First-principles data

Calculations on the reaction Pb (adatom) + Ge (top layer) → Pb (top layer) + Ge (adatom) (incorporation of an adatom) on clean Ge(001)-(2×1) (2.56 nm² surface cell) with HSE06-D3(BJ)//r2SCAN+rVV10 (remark: not checked against measurements) yield an incorporation energy (negative if favourable) of 0.20 eV.
With RPBE//r2SCAN+rVV10, we obtain for the reaction Pb (adatom) + Ge (top layer) → Pb (top layer) + Ge (adatom) (incorporation of an adatom) on clean Si(001)-2×1, with its top layer of Ge (2.36 nm² supercell) (remark: not checked against measurements) an incorporation energy (negative if favourable) of 0.36 eV.
With RPBE//r2SCAN+rVV10, we obtain for the reaction In (adatom) + Ga (top layer) → In (top layer) + Ga (adatom) (incorporation of an adatom) on bare GaAs(110) surface (1.35 nm² surface cell) (remark: not checked against measurements) an incorporation energy (negative if favourable) of 0.46 eV.
Calculations on the reaction Sn (adatom) + As (top layer) → Sn (top layer) + As (adatom) (incorporation of an adatom) on clean As-terminated Si(001)-(2×1) (2.36 nm² surface cell) with rev-vdW-DF2//r2SCAN+rVV10 (remark: not checked against measurements) yield an incorporation energy (negative if favourable) of 1.06 eV.
With rev-vdW-DF2//r2SCAN+rVV10, we obtain for the reaction Ge (adatom) + Al (top layer) → Ge (top layer) + Al (adatom) (incorporation of an adatom) on bare AlN(10$\bar{1}$0) surface (1.23 nm² surface cell) (remark: not checked against measurements) an incorporation energy (negative if favourable) of 1.16 eV.
With RPBE//r2SCAN+rVV10, we obtain for the reaction Sc (adatom) + Ga (top layer) → Sc (top layer) + Ga (adatom) (incorporation of an adatom) on bare GaN(11$\bar{2}$0) surface (1.14 nm² surface cell) (remark: not checked against measurements; includes a rearrangement of the surface) an incorporation energy (negative if favourable) of -2.08 eV.
With HSE06-D3(BJ)//r2SCAN+rVV10, we obtain for the reaction Ga (adatom) + Si (top layer) → Ga (top layer) + Si (adatom) (incorporation of an adatom) on clean Si(001)-(2×1) (2.36 nm² surface cell) (remark: not checked against measurements) an incorporation energy (negative if favourable) of 0.11 eV.
With rev-vdW-DF2//r2SCAN+rVV10, we obtain for the reaction Te (adatom) + Si (top layer) → Te (top layer) + Si (adatom) (incorporation of an adatom) on bare Si(001)-(2×1) surface, biaxial strain +1.5% (2.44 nm² surface cell) (remark: not checked against measurements; includes a change in the dimers' buckling and spins) an incorporation energy (negative if favourable) of 0.50 eV.
Calculations on the reaction Sn (adatom) + Si (top layer) → Sn (top layer) + Si (adatom) (incorporation of an adatom) on clean Si(001)-2×1 (2.36 nm² cell) with RPBE//r2SCAN+rVV10 (remark: not checked against measurements) yield an incorporation energy (negative if favourable) of 0.24 eV.
With r2SCAN+rVV10, we obtain for the reaction In (adatom) + Al (top layer) → In (top layer) + Al (adatom) (incorporation of an adatom) on bare AlN(11$\bar{2}$0) surface (1.07 nm² surface cell) (remark: not checked against measurements) an incorporation energy (negative if favourable) of 2.72 eV.
Calculations on the reaction Mg (adatom) + Ga (top layer) → Mg (top layer) + Ga (adatom) (incorporation of an adatom) on clean GaN(10-10) (1.32 nm² cell) with HSE06-D3(BJ)//r2SCAN+rVV10 (remark: not checked against measurements) yield an incorporation energy (negative if favourable) of -1.05 eV.
With RPBE//r2SCAN+rVV10, we obtain for the reaction Al (adatom) + Ge (top layer) → Al (top layer) + Ge (adatom) (incorporation of an adatom) on clean Ge(001)-2×1 (2.56 nm² cell) (remark: not checked against measurements) an incorporation energy (negative if favourable) of -0.17 eV.
With rev-vdW-DF2//r2SCAN+rVV10, we obtain for the reaction Be (adatom) + In (top layer) → Be (top layer) + In (adatom) (incorporation of an adatom) on clean (110) surface of InP (1.47 nm² supercell) (remark: not checked against measurements) an incorporation energy (negative if favourable) of -1.82 eV.